Calculated properties

According to GGA-PBEsol, a (11-20)-oriented surface of rhombohedral KMg2Cd2As3 [No. 166] (8.8 Å film) has an E_vac − E_VBM of 4.46 eV.